{"compound": "TaTiSi₂", "space_group": "Immm, No. 71", "method": "MACE-MPA-0 (machine-learned potential)", "lowest optical phonon at the zone centre (negative if imaginary) [cm⁻¹]": 49.63}
{"compound": "MgCa2F6", "space_group": "P-31m", "system": "+3% uniaxial strain along [0001]", "method": "r2SCAN", "lowest optical phonon at the zone centre (negative if imaginary) [cm⁻¹]": -64.95, "mean electronic relative permittivity": 2.065, "long-wavelength refractive index (mean over directions)": 1.437, "birefringence (extraordinary less ordinary index)": -0.036}
{"compound": "MoO₂Cl₂ (dichlorodioxomolybdenum(VI))", "space_group": "Cc, No. 9", "method": "r²SCAN+rVV10", "lowest optical phonon at the zone centre (negative if imaginary) [cm⁻¹]": 54.93}
{"compound": "RuV₂", "space_group": "P4/mmm, No. 123", "method": "GAM", "lowest optical phonon at the zone centre (negative if imaginary) [cm⁻¹]": 116.1}
{"compound": "SnCdGe₂O₆", "space_group": "R3, No. 146", "system": "lattice parameters set to MgSnGe₂O₆ values", "method": "rVV10", "lowest optical phonon at the zone centre (negative if imaginary) [cm⁻¹]": 78.05}
{"compound": "SnMgPAs", "space_group": "I2₁2₁2₁, No. 24", "method": "r2SCAN", "lowest optical phonon at the zone centre (negative if imaginary) [cm⁻¹]": 79.15, "mean electronic relative permittivity": 8.886, "long-wavelength refractive index (mean over directions)": 2.981}
{"compound": "Cu₂LaGe₂", "space_group": "I4/mmm, No. 139", "method": "MACE-MPA-0 (machine-learned potential)", "lowest optical phonon at the zone centre (negative if imaginary) [cm⁻¹]": 19.88}
{"compound": "Cu₂LiNaBr₄", "space_group": "I222, No. 23", "method": "PBEsol", "remark": "doubtful: it relaxed to a cell whose proportions differ from the given one's by over 8%", "lowest optical phonon at the zone centre (negative if imaginary) [cm⁻¹]": 18.16, "mean electronic relative permittivity": 4.027, "long-wavelength refractive index (mean over directions)": 2.007}
{"compound": "AlBN2", "space_group": "P3m1", "system": "-0.5% biaxial strain in the (0001) plane", "method": "PBEsol", "lowest optical phonon at the zone centre (negative if imaginary) [cm⁻¹]": 301.1, "mean lattice thermal conductivity at 300 K [W/(m K)]": 40.49, "lattice thermal conductivity across the c axis at 300 K [W/(m K)]": 36.03, "lattice thermal conductivity along the c axis at 300 K [W/(m K)]": 49.40, "mean lattice thermal conductivity at 300 K with a single isotope of each element [W/(m K)]": 40.93}
{"compound": "Y₂O₂Te (yttrium oxytelluride)", "space_group": "P-3m1, No. 164", "method": "PBEsol", "lowest optical phonon at the zone centre (negative if imaginary) [cm⁻¹]": 114.3}
{"compound": "KAlSe2", "space_group": "I4/mcm", "method": "PBEsol", "lowest optical phonon at the zone centre (negative if imaginary) [cm⁻¹]": 79.45, "mean electronic relative permittivity": 5.107, "mean lattice thermal conductivity at 300 K [W/(m K)]": 2.684, "lattice thermal conductivity across the c axis at 300 K [W/(m K)]": 1.162, "lattice thermal conductivity along the c axis at 300 K [W/(m K)]": 5.728, "mean lattice thermal conductivity at 300 K with a single isotope of each element [W/(m K)]": 2.738}
{"compound": "In₂Au", "space_group": "Fm-3m, No. 225", "system": "uniaxial [111] strain of +1.6%", "method": "r2SCAN", "lowest optical phonon at the zone centre (negative if imaginary) [cm⁻¹]": 113.3}
{"compound": "InPd₂Mn", "space_group": "Fm-3m, No. 225", "system": "(001)-plane biaxial strain: -0.75%", "method": "MACE-MPA-0 (machine-learned potential)", "lowest optical phonon at the zone centre (negative if imaginary) [cm⁻¹]": 109.5}
{"compound": "BaS2O6", "space_group": "R3", "system": "on the lattice of CaS2O6", "method": "SevenNet-0+D3(BJ) (machine-learned potential)", "lowest optical phonon at the zone centre (negative if imaginary) [cm⁻¹]": 47.15}
{"compound": "Cd2Hg2S3Se", "space_group": "Pmm2", "method": "Stillinger-Weber (force field)", "lowest optical phonon at the zone centre (negative if imaginary) [cm⁻¹]": 54.44}
{"compound": "Cd₃MgTe₄", "space_group": "P3m1, No. 156", "method": "PBEsol", "lowest optical phonon at the zone centre (negative if imaginary) [cm⁻¹]": 23.28}
{"compound": "SrV₂O₆ (strontium metavanadate)", "space_group": "C2/m, No. 12", "method": "GAM", "lowest optical phonon at the zone centre (negative if imaginary) [cm⁻¹]": 95.42}
{"compound": "Hg₂SeTe", "space_group": "P3m1, No. 156", "system": "at 0.5 GPa", "method": "r2SCAN", "lowest optical phonon at the zone centre (negative if imaginary) [cm⁻¹]": 14.40}
{"compound": "Zn₂PtZr", "space_group": "Cmcm, No. 63", "method": "MACE-MPA-0 (machine-learned potential)", "remark": "doubtful: it relaxed to a cell whose proportions differ from the given one's by over 8%", "lowest optical phonon at the zone centre (negative if imaginary) [cm⁻¹]": 66.77}
{"compound": "BeBaSbH", "space_group": "P3m1, No. 156", "method": "r2SCAN", "lowest optical phonon at the zone centre (negative if imaginary) [cm⁻¹]": 106.9, "mean electronic relative permittivity": 8.941, "long-wavelength refractive index (mean over directions)": 2.990, "birefringence (extraordinary less ordinary index)": -0.301}
{"compound": "Li₂O (dilithium oxide)", "space_group": "P4₂/mnm, No. 136", "method": "PET-MAD-S 1.6 (machine-learned potential)", "lowest optical phonon at the zone centre (negative if imaginary) [cm⁻¹]": 179.4}
{"compound": "ZrNbMo", "space_group": "P3m1", "method": "r2SCAN", "lowest optical phonon at the zone centre (negative if imaginary) [cm⁻¹]": 152.7, "resistivity from phonons at 300 K (in the basal plane) [μΩ cm]": 27.06, "resistivity from phonons at 300 K (along c) [μΩ cm]": 19.07, "electron-phonon coupling constant λ": 0.808, "electrons' mean free path at 300 K [nm]": 3.968}
{"compound": "V₂RbCsN₄", "space_group": "F-43m, No. 216", "system": "uniaxial [110] strain of -2%", "method": "PBEsol", "lowest optical phonon at the zone centre (negative if imaginary) [cm⁻¹]": -61.12}
{"compound": "AlY₂N₃", "space_group": "Immm, No. 71", "system": "(010)-plane biaxial strain: +2.4%", "method": "PBEsol", "lowest optical phonon at the zone centre (negative if imaginary) [cm⁻¹]": -258.8}